Simulation summary

| formula | space group | system | method | remark | result |
|---|---|---|---|---|---|
| NiCuAl2 | Cm | - | PBEsol | - | volume per atom 12.4 Å³/atom |
| Ga4P3As | No. 156 | +1% biaxial strain in the (11-20) plane | SCAN+rVV10 | - | volume per atom 21.0 Å³/atom |
| NbRu7 | P-6m2 | - | PBEsol | - | D(E) averaged from about 0.2 eV below to about 0.2 eV above EF 0.860 states/eV per atom; G_VRH 138.2 GPa; Young's modulus E in the Hill approximation 361.3 GPa; c11 537.7 GPa; c12 218.1 GPa; c13 173.4 GPa |
| rutile tungsten dioxide | No. 136 | +1% biaxial strain in the (100) plane, other dimensions held | HSE06 | - | D(E) averaged from about 0.2 eV below to about 0.2 eV above EF 0.228 states/eV per atom |
| PdCuAl2 | P4/mmm | on the lattice of PdCuZn2 | r2SCAN | - | lowest zone-centre optic mode frequency (negative when imaginary) 111.2 cm^-1 |
| V5Ni | No. 65 | at 3 GPa | HISS | - | volume per atom 12.3 Å³/atom |
| CoNiP | P4/nmm | - | r2SCAN | without LO-TO splitting | top zone-centre optical mode 493 cm^-1 |
| MgZr2Rh | No. 99 | - | PBEsol+DMFT | - | largest persistent d-electron local moment in the paramagnet 0.028 Bohr magnetons; maximum equal-time d-shell moment 1.132 Bohr magnetons; quasiparticle mass enhancement 1.017 |
| TaTi3C4 | No. 65 | - | LDA | - | D(E) averaged from about 0.2 eV below to about 0.2 eV above EF 0.238 states/eV per atom |
| CoAu3 | No. 123 | - | PBEsol | not the ground state | net magnetization 0.45 μB per atom |
| Cu2MnSnSSe3 | No. 8 | - | HSE06 | - | formation energy per atom -0.59 eV/atom |
| Hg3ZnS2Te2 | No. 38 | - | r2SCAN+D3(BJ)-ATM | - | formation energy per atom -0.30 eV/atom |
| Zn8SeTe7 | No. 156 | -3% biaxial strain in the (10-10) plane, other dimensions held | r2SCAN | - | energy relative to the unstrained structure 20.44 meV per atom; mean in-plane stress (negative in compression) -4.183 GPa |
| Pt6SiGe3 | No. 12 | +1.6% uniaxial strain along [100], other dimensions held | PBEsol | - | lowest zone-centre optic mode frequency (negative when imaginary) 50.83 cm^-1 |
| CoCuPt8 | No. 65 | - | PBEsol | without LO-TO splitting | top zone-centre optical mode 234 cm^-1 |
| CsHI2 | No. 15 | - | r2SCAN+rVV10 | - | cell parameter a 11.84 Å; b lattice parameter 6.147 Å; unit-cell parameter c 11.23 Å; theoretical density 3.579 g cm⁻³; mean distance to the closest neighbouring atom 2.276 Å; lattice angle β of the conventional cell 118.3 deg |